MnFe2 [P-3m1], (10-10) surface, 6.8 Å film
functional: MACE-MPA-0 (machine-learned potential)
E_surf: 2.72 J m⁻²

GaAlBAs3 [P3m1], (11-20) surface, 9.6 Å film
functional: DFT (r2SCAN)
E_surf: 0.59 J m⁻²

BiPd2Sb(11-20) surface [P-6m2, #187], 6.3 Å film
functional: PW91
remark: doubtful: it includes the strain energy of another functional's geometry
E_surf: 0.71 J m⁻²

wurtzite GaAs [P63mc], (10-10) surface, 14.0 Å film
functional: bond-order (force field)
E_surf: 0.94 J m⁻²
lab value: GaAs (F-43m): surface energy 0.87 J/m² ((110) face, fracture energy, fracture experiments)

TaTiC2(11-20) surface [R-3m, #166], 7.7 Å film
functional: DFT-PBEsol
E_surf: 3.80 J m⁻²

beta-Sn3N4 [P63/m], (0001) surface, 3.5 Å film
functional: PBEsol+D3
remark: doubtful: it includes the strain energy of another functional's geometry
E_surf: 0.98 J m⁻²

TaGeC2(10-10) surface [P6_3mc, #186], 8.4 Å film
functional: r²SCAN+rVV10
remark: doubtful: it includes the strain energy of another functional's geometry
E_surf: 1.85 J m⁻²

Hg3CdZn2Te6(010) surface [Cm, #8], 20.1 Å film
functional: SevenNet-l3i5 (machine-learned potential)
E_surf: 0.09 J m⁻²

GaVS4 [Cmcm], (110) surface, 11.3 Å film
functional: PET-OMAD-S (machine-learned potential)
E_surf: 0.80 J m⁻²

Tl2CdGeTe4 [I-42m], (100) surface, 8.3 Å film
functional: PW91
remark: doubtful: it includes the strain energy of another functional's geometry
E_surf: 0.17 J m⁻²

Zn2HfBa(110) surface [P4/mmm, #123], 9.9 Å film
functional: rev-vdW-DF2
remark: doubtful: it includes the strain energy of another functional's geometry
E_surf: 0.80 J m⁻²

Al2Li3(0001) surface [R-3m, #166], 4.7 Å film
functional: PBE+D3(BJ)
remark: doubtful: it includes the strain energy of another functional's geometry
E_surf: 1.03 J m⁻²

wurtzite ZnS [P63mc], (11-20) surface, 9.5 Å film
functional: DFT-PBEsol
E_surf: 0.48 J m⁻²

SrLaI4 [C2/c], (001) surface, 6.2 Å film
functional: DFT-PBEsol
remark: doubtful: it includes the strain energy of another functional's geometry
E_surf: 0.31 J m⁻²

Al2AsBi(11-20) surface [R3m, #160], 6.3 Å film
functional: PBE+D3
remark: doubtful: it includes the strain energy of another functional's geometry
E_surf: 0.65 J m⁻²

BeGeAs2 [R3m], (11-20) surface, 3.8 Å film
functional: DFT (LDA)
E_surf: 0.78 J m⁻²

alpha-cristobalite SiO2 [P41212], (100) surface, 5.1 Å film
functional: DFT-PBE
E_surf: 0.65 J m⁻²
lab value: SiO2 (phase not stated): mean surface energy 0.287 J/m² (surface free energy in vacuo)

hexagonal MgB2(11-20) surface, 9.1 Å film
functional: SevenNet-0 (machine-learned potential)
E_surf: 2.22 J m⁻²

MnCuZn2 [P4/mmm], (110) surface, 5.8 Å film
functional: SevenNet-l3i5 (machine-learned potential)
E_surf: 1.20 J m⁻²

Si2CN4(100) surface [Aea2, #41], 13.8 Å film
functional: PET-OMat-S (machine-learned potential)
E_surf: 1.20 J m⁻²

Al5Cu4Au(010) surface [Cm, #8], 8.2 Å film
functional: DFT-PBEsol
E_surf: 1.36 J m⁻²

ordered Hf0.25Zr0.25Ti0.5N(11-20) surface [R-3m, #166], 4.7 Å film
functional: DFT-PBE
E_surf: 2.71 J m⁻²

In4AgNi(100) surface [I422, #97], 6.7 Å film
functional: MACE-MPA-0 (machine-learned potential)
E_surf: 0.46 J m⁻²

CdPdO3(010) surface [Cc, #9], 7.1 Å film
functional: DFT-PBEsol
E_surf: 0.52 J m⁻²

ScBC(11-20) surface [P6_3/mmc, #194], 5.8 Å film
functional: DFT (r2SCAN)
E_surf: 2.21 J m⁻²

Sn4C3Ge(11-20) surface [P3m1, #156], 9.4 Å film
functional: DFT-PBE
E_surf: 0.79 J m⁻²

Pd2GdP2(100) surface [I4/mmm, #139], 4.1 Å film
functional: DFT-PBE
E_surf: 1.12 J m⁻²

ordered SrZr0.5Ti0.5O3(100) surface [I4/m, #87], 11.2 Å film
functional: SevenNet-l3i5 (machine-learned potential)
E_surf: 0.92 J m⁻²

Sc2CO(10-10) surface [R-3m, #166], 3.7 Å film
functional: DFT (LDA)
remark: doubtful: it includes the strain energy of another functional's geometry
E_surf: 2.49 J m⁻²

ordered In0.8Al0.2As(11-20) surface [R3m, #160], 4.3 Å film
functional: RPBE
remark: doubtful: it includes the strain energy of another functional's geometry
E_surf: 0.32 J m⁻²

BaH2(100) surface [Pnma, #62], 13.3 Å film
functional: vdW-DF-cx
remark: doubtful: it includes the strain energy of another functional's geometry
E_surf: 0.56 J m⁻²

WNbO4(100) surface [Cmmm, #65], 14.1 Å film
functional: PET-OMAD-S (machine-learned potential)
E_surf: 1.56 J m⁻²